δ-tungsten mononitride, +1.5% [0001]/[1-100] shear strain by HISS => lowest optical phonon at the zone centre (negative if imaginary) 488.1 cm⁻¹
KAgO2 (C2/c), +1% biaxial strain in the (001) plane by PBEsol => lowest optical phonon at the zone centre (negative if imaginary) 92.66 cm⁻¹, mean electronic relative permittivity 3.795, long-wavelength refractive index (mean over directions) 1.948
Cd₇S₅Te₂ (No. 160) by PBEsol => lowest optical phonon at the zone centre (negative if imaginary) 17.50 cm⁻¹, mean lattice thermal conductivity at 300 K 3.455 W/(m K), lattice thermal conductivity across the c axis at 300 K 3.921 W/(m K), mean lattice thermal conductivity at 300 K with a single isotope of each element 3.525 W/(m K)
GaAl₅P₅As (No. 8), (001) in-plane biaxial strain of +2%, no out-of-plane cell relaxation by PBEsol => lowest optical phonon at the zone centre (negative if imaginary) 83.36 cm⁻¹, mean electronic relative permittivity 9.046, long-wavelength refractive index (mean over directions) 3.008
MgAl₂SeSTe₂ (No. 1) by MACE-MPA-0 (machine-learned potential) => lowest optical phonon at the zone centre (negative if imaginary) 62.41 cm⁻¹
zirconium disulphide (ZrS₂) (No. 186), (0001)-plane biaxial strain: -4.5% by r2SCAN+D3(BJ) => lowest optical phonon at the zone centre (negative if imaginary) 23.85 cm⁻¹
SrCa₂N₂ (No. 164) by SevenNet-l3i5 (machine-learned potential) => lowest optical phonon at the zone centre (negative if imaginary) 96.23 cm⁻¹
Pt₅Au (No. 123), at p = 15 GPa by PBEsol => lowest optical phonon at the zone centre (negative if imaginary) 56.88 cm⁻¹
Na₂BaP₂ (No. 139) by PET-OMAD-S (machine-learned potential) => lowest optical phonon at the zone centre (negative if imaginary) 94.85 cm⁻¹
NaKSe (No. 129) by PET-OMat-S (machine-learned potential) => lowest optical phonon at the zone centre (negative if imaginary) -73.01 cm⁻¹
Ti₃InN (No. 221), [001] axis strained uniaxially by +3% by MACE-MPA-0 (machine-learned potential) => lowest optical phonon at the zone centre (negative if imaginary) 120.0 cm⁻¹
MgLaGa₂ (No. 123) by optB88-vdW => lowest optical phonon at the zone centre (negative if imaginary) 20.64 cm⁻¹
In5N4Sb (R3m) by r2SCAN => lowest optical phonon at the zone centre (negative if imaginary) 19.31 cm⁻¹
LiBeP (No. 187) by PET-MAD-S 1.6 (machine-learned potential) => lowest optical phonon at the zone centre (negative if imaginary) 225.7 cm⁻¹
LaYPd2Ga2 (P-3m1) by MACE-MPA-0 (machine-learned potential) => lowest optical phonon at the zone centre (negative if imaginary) 60.51 cm⁻¹
MgCd₄SSe₄ (No. 160) by PET-OMAD-S (machine-learned potential) => lowest optical phonon at the zone centre (negative if imaginary) 23.36 cm⁻¹
ilmenite-type calcium metastannate, [11-20] axis strained uniaxially by -1% by PBEsol => lowest optical phonon at the zone centre (negative if imaginary) 151.3 cm⁻¹
La₃YO (No. 221), at p = 0.5 GPa by AM05 => lowest optical phonon at the zone centre (negative if imaginary) 92.53 cm⁻¹
MgCd₂WO₆ (No. 146), +3% [0001]/[11-20] shear strain by PBEsol => lowest optical phonon at the zone centre (negative if imaginary) 40.45 cm⁻¹, mean electronic relative permittivity 5.524, long-wavelength refractive index (mean over directions) 2.350
CdSn3S4 (P4/mmm), on the lattice of CdSn3Se4 by PET-OMat-S (machine-learned potential) => lowest optical phonon at the zone centre (negative if imaginary) -128.7 cm⁻¹
trinickel carbide (Ni₃C) (No. 167), [11-20] axis strained uniaxially by +2% by MACE-MPA-0 (machine-learned potential) => lowest optical phonon at the zone centre (negative if imaginary) 113.3 cm⁻¹
CoNiW2Sb4 (P-3m1) by r2SCAN => lowest optical phonon at the zone centre (negative if imaginary) 79.32 cm⁻¹
SrRhAl6 (P4/mmm) by PBEsol => lowest optical phonon at the zone centre (negative if imaginary) 95.16 cm⁻¹, resistivity from phonons at 300 K (in the basal plane) 11.08 μΩ cm, resistivity from phonons at 300 K (along c) 21.86 μΩ cm, electron-phonon coupling constant λ 0.314, electrons' mean free path at 300 K 11.60 nm
Yb₆NbO₁₂ (No. 148), lattice parameters set to Y₆NbO₁₂ values by MACE-MPA-0 (machine-learned potential) => lowest optical phonon at the zone centre (negative if imaginary) 55.34 cm⁻¹